Calculated properties

BaSc2(SeO3)4 (P-1), Ba migration by the vacancy mechanism, charge: 2, path: the easiest
functional: HSE06 on a learned potential's paths
migration barrier: 0.91 eV

trigonal SnSeS (P3m1, #156)
functional: r²SCAN+rVV10
exfoliation energy: 16.8 meV/Å²
exfoliation energy: 68 meV/atom
layer step in vacuum level: 0.30 eV

orthorhombic strontium peroxide (Pnma, #62), substitutional N impurity at the O site, Wyckoff 4c, x = 0.37, y = 0.25, z = 0.57, at equilibrium with the competing phases the host would decompose into
functional: r²SCAN with HSE06 band edges
formation energy with Fermi level at valence band top (charge +1): 1.96 eV
formation energy with Fermi level at valence band top (charge 0): 2.52 eV
formation energy with Fermi level at valence band top (charge -1): 5.73 eV

tetragonal ScRuSn (I4/mmm, #139), (103) facet, Sc-terminated, with Ru beneath and, on the other side, Sn-terminated, with Ru beneath
functional: r2SCAN
mean surface energy: 1.63 J/m²
mean tensile surface stress averaged over directions: 0.6 N/m

Ca0.257Pb0.743Te (Fm-3m, #225), random mixed crystal
functional: r²SCAN+rVV10
volume: 34 Å³ per atom

cubic ordered Sn0.125Ge0.875 (P-43m, #215), (111) facet, terminated by 3 Ge, with Ge beneath and, on the other side, SnGe3-terminated, with Ge beneath
functional: r2SCAN
mean surface energy: 1.12 J/m²
mean tensile surface stress averaged over directions: 0.2 N/m

cubic La3Cu3Bi4 (I-43d, #220), La-on-Cu antisite defect, under the most favorable growth conditions for the defect
functional: r²SCAN+rVV10 with HSE06 band edges
remark: further charges may be stable
formation energy with Fermi level at valence band top (charge +2): 4.64 eV

orthorhombic lanthanum lutetium oxide, (010) facet, terminated by a half-occupied layer of LaO, with O beneath, from the bulk band edges
functional: HSE06
ionization potential: 4.8 eV

tetragonal Sr3GeO5 (P4/ncc, #130), substitutional Eu impurity at the Sr site, 4c site (0.25, 0.25, -0.01)
functional: r²SCAN with HSE06 band edges
unpaired electrons (charge +1): 6
unpaired electrons (charge 0): 7

rhombohedral BaMo2(PO4)3 (R-3c, #167), (10-11) facet, O-terminated, with 2 O beneath
functional: r2SCAN
work function: 4.8 eV

orthorhombic La2CuSbS5 (Ima2, #46), (100) facet, terminated by a half-occupied layer of LaSbS, with 2 S beneath, from the bulk band edges
functional: r2SCAN
electron affinity: 3.1 eV

B20 RuGe, (100) facet, Ru-terminated, with Ge beneath, from the bulk band edges
functional: r2SCAN
electron affinity: 4.5 eV

orthorhombic CuPdSbS3 (P2_12_12_1, #19), Cu-on-Pd antisite defect
functional: r²SCAN with HSE06 band edges
unpaired electrons (charge +1): 0.00
unpaired electrons (charge 0): 1
unpaired electrons (charge -1): 0.00

corundum (alumina), substitutional Hf impurity at the Al site adjacent to a substitutional C impurity at the Al site
functional: PBE0
remark: C_Al–Hf_Al(-3) has rearranged away from the named sites; the host may rearrange around C_Al–Hf_Al(-3); the host may rearrange around C_Al(-3)
binding energy (positive if they attract) (C_Al(-3) + Hf_Al(0) → C_Al–Hf_Al(-3)): 3.01 eV

monoclinic Sr5P8 (C2/m, #12), substitutional O impurity at the P site, 4i, frac. coords. 0.29 0 0.74, growth conditions minimizing the defect's E_form
functional: r²SCAN+rVV10 with HSE06 band edges
formation energy with Fermi level at valence band top (charge +1): 0.44 eV
formation energy with Fermi level at valence band top (charge 0): 2.11 eV
formation energy with Fermi level at valence band top (charge -1): 2.85 eV

rhombohedral Li7TaO6 (R3, #146), substitutional Cl impurity at the O site, 9b site (0.06, 0.35, 0.93), under growth conditions most favorable to the defect
functional: r²SCAN with HSE06 band edges
formation energy with Fermi level at valence band top (charge +1): -2.12 eV
formation energy with Fermi level at valence band top (charge 0): 3.09 eV
formation energy with Fermi level at valence band top (charge -1): 9.91 eV

monoclinic Ba3Sn2P4 (P2_1/c, #14), substitutional Si impurity at the P site, 4e Wyckoff site, (x, y, z) = (0.47, 0.07, 0.28)
functional: r²SCAN+rVV10 with HSE06 band edges
remark: further charges may be stable
transition level above valence band (0/-1): 0.61 eV
transition level below conduction band (0/-1): 0.74 eV

ZrRhSb (F-43m), Sb vacancy, in the growth that favours it most
functional: r²SCAN with HSE06 band edges
formation energy with Fermi level at valence band top (charge +3): 4.16 eV
formation energy with Fermi level at valence band top (charge +2): 3.57 eV
formation energy with Fermi level at valence band top (charge +1): 3.22 eV
formation energy with Fermi level at valence band top (charge 0): 3.87 eV
formation energy with Fermi level at valence band top (charge -1): 4.68 eV
formation energy with Fermi level at valence band top (charge -2): 5.65 eV

cubic Cu2ZnO4 (Fd-3m, #227), (311) facet, terminated by 2 O (out of 3 O), with O beneath
functional: r2SCAN
work function: 6.1 eV

triclinic C9H6DyN3O7 (P-1, #2)
functional: r²SCAN+rVV10
nearest neighbours (O–H): 0.98 Å
nearest neighbours (N–H): 1.03 Å
nearest neighbours (C–H): 1.08 Å
nearest neighbours (C–O): 1.25 Å
nearest neighbours (C–N): 1.31 Å
nearest neighbours (C–C): 1.38 Å

α′H-dicalcium silicate, (010) facet, terminated by a half-occupied layer of Ca, with O beneath
functional: r2SCAN
mean surface energy: 0.95 J/m²
filled surface states above valence top: 0.12 eV
empty surface states below conduction bottom: 1.02 eV
mean tensile surface stress averaged over directions: 1.0 N/m

Cu2ZnSi0.375Ge0.625S4 (Pmn2_1, #31), random mixed crystal
functional: HSE06
gaps to the conduction edge at other points (near k = (0, 0, 0.4)): 2.30 eV
gaps to the conduction edge at other points (near k = (0, 0.5, 0.34)): 2.42 eV

tetragonal copper aluminum disulfide (P-4m2, #115), Al-on-Cu antisite defect
functional: r²SCAN with HSE06 band edges
remark: further charges may be stable
zero phonon line (hole capture at charge 0): 1.66 eV
relaxation energy (hole capture at charge 0): 0.89 eV
mean phonon energy (hole capture at charge 0): 33 meV
lower bound on the Huang Rhys factor (hole capture at charge 0): 27.5
classical barrier to nonradiative capture (hole capture at charge 0): 0.16 eV
emission peak if radiative (hole capture at charge 0): 0.76 eV

tetragonal MgGa2SnAs4 (I-42m, #121), (101) facet, terminated by a half-occupied layer of Mg, with As beneath, from the bulk band edges
functional: HSE06
ionization potential: 5.0 eV